First-principles data

HSE06 ΔSCF on r2SCAN+rVV10 geometries predicts that an N atom (in CHNO; bonded to H and C, and to Si of the surface) of reacted HNCO (turned into CH2NO2 (with OH from the slab, on Si)) on α-cristobalite SiO$_2$(101) slab with single (Q3) silanols at a coverage of 4.9 nm⁻² (coverage 0.61 per nm²) (remark: not checked against measurements; other products may be lower) has a BE(N 1s) − BE(N 1s of N bonded to H and C in gaseous HNCO) of -1.08 eV.